Simulation summary

According to PBEsol on HSE06 geometries, a pair made of Mg substituting for Ga and C substituting for O in beta-Ga2O3 (C2/m, no. 12) (charge 0, spin 1/2, on the O site with 3 Ga at a mean 1.91 Å and the Ga site with 6 O at a mean 2.00 Å, about C1 symmetry, nucleus: Ga with 3 O at 1.83 to 1.89 Å and 1 C at 1.93 Å, 1.93 Å from the atom with the most spin) (remark: the isotropic part lacks core polarization) has an isotropic hf interaction constant a of ⁶⁹Ga of -75.7 MHz and an anisotropic part (A∥ − a_iso)/2 of the ⁶⁹Ga hyperfine interaction of 9.26 MHz.
At the DD-PBE0 on HSE06 geometries level, Fe on Ga's site next to Mg on Ga's site in wurtzite GaN (P63mc) (charge 0, spin 2, about Cs symmetry, nucleus: Ga with 4 N at 1.94 to 1.96 Å, 3.21 Å from the atom with the most spin, mean of 2 alike) (remark: the isotropic part lacks core polarization) shows an isotropic hf interaction constant a of ⁶⁹Ga of 10.4 MHz and an anisotropic part (A∥ − a_iso)/2 of the ⁶⁹Ga hyperfine interaction of 1.45 MHz.
At the DD-PBE0 on HSE06 geometries level, a pair made of S substituting for P and N substituting for P in zinc blende GaP (charge 0, spin 1/2, about Cs symmetry, nucleus: Ga with 1 N at 2.03 Å and 3 P at 2.37 to 2.40 Å, 3.33 Å from the atom with the most spin) (remark: this charge is never the stable one; the isotropic part lacks core polarization) shows an isotropic hf interaction constant a of ⁶⁹Ga of 340 MHz and an anisotropic part (A∥ − a_iso)/2 of the ⁶⁹Ga hyperfine interaction of 7.65 MHz.
At the r2SCAN on HSE06 geometries level, a pair made of a H interstitial and Sn substituting for Ga in zinc blende GaAs (charge +1, spin 1/2, about C3v symmetry, nucleus: Ga with 4 As at 2.45 to 2.47 Å, 6.91 Å from the atom with the most spin, mean of 3 alike) (remark: this charge is never the stable one; the isotropic part lacks core polarization; in a test radical the isotropic part was over 25% off the all-electron value) shows an isotropic hf interaction constant a of ⁶⁹Ga of 14.7 MHz and an anisotropic part (A∥ − a_iso)/2 of the ⁶⁹Ga hyperfine interaction of 0.47 MHz.